Calculated properties

| Compound | Space group | Method | Resistivity due to phonon scattering at 300 K, calculated with spin-orbit interaction [μΩ-cm] | Electron mean free path λ at 300 K (with SOC) [nm] |
|---|---|---|---|---|
| NbMo<sub>2</sub> | I4/mmm | phonons alone in PBEsol, at 300 K, with spin-orbit coupling | 4.73 | 18.3 |
| ScMgAu<sub>2</sub> | Fm-3m | phonons alone in PBEsol, at 300 K, with spin-orbit coupling | 18.23 | 5.8 |
| 1T-platinum ditelluride | - | phonons alone in PBEsol, at 300 K, with spin-orbit coupling | 20.89 | 9.2 |
| Ti<sub>5</sub>ReOs<sub>4</sub> | R-3m | phonons alone in PBEsol, at 300 K, with spin-orbit coupling | 7.66 | 25.9 |